* TlAcSnCl6 (P4_2nm, tetragonal): r2SCAN+rVV10 6s orbital population per Tl atom (occupied states) 2.0, mean energy of the filled thallium 6s states measured from the valence band edge -3.23 eV, 6p orbital population per Tl atom (occupied states) 0.7, 6d orbital population per Ac atom (occupied states) 1.5, 5f orbital population per Ac atom (occupied states) 0.4, mean energy of the filled actinium 5f states measured from the valence band edge -2.27 eV
* CaLa2CrO6 (P-1, triclinic): r2SCAN+U shortest Cr–O bond length 1.89 Å, shortest Ca–O bond length 2.23 Å, shortest La–O bond length 2.40 Å
* SrIrGe3 (I4mm, tetragonal): r2SCAN real part of the dielectric function at 633 nm -8.5, imaginary relative permittivity (2nk) at 633 nm 14
* RaMnPoO6 (P312, trigonal): r2SCAN shifted to the HSE06 gap no(589 nm) 2.26, refractive index along the c axis at 589 nm 2.06
* CePaS3 (Pnma): r2SCAN shortest Pa–S bond length 2.79 Å, shortest Ce–S bond length 2.86 Å
* SrCo2Sb2 (I4/mmm, tetragonal): r2SCAN shortest Co–Sb bond length 2.50 Å, shortest Sr–Sb bond length 3.47 Å
* MgRuO4 (P2_1/c, monoclinic): HSE06 calculated smallest direct gap 1.19 eV
* Zr2Ti3S2 (C2/m, monoclinic): r2SCAN worst-axis resistivity scaling figure of merit ρ0 × λ 26.1 ×10⁻¹⁶ Ω m²
* MgCuAs (Pnma, orthorhombic): r2SCAN electron mass parallel to the a-axis 0.23 m_e, electron effective mass along b 0.24 m_e, electron effective mass along [001] 0.28 m_e
* NbTe4 (P4/ncc, tetragonal): r2SCAN+rVV10 B0 42 GPa
* Li3TlTiS4 (P-43m, cubic): r2SCAN+rVV10 formation enthalpy -1.29 eV atom⁻¹
* Sc4PtAl3 (P4/mmm, tetragonal): r2SCAN imaginary dielectric function ε2 (interband only) at 3 eV 12, imaginary dielectric function ε2 (interband only) at 5 eV 9.2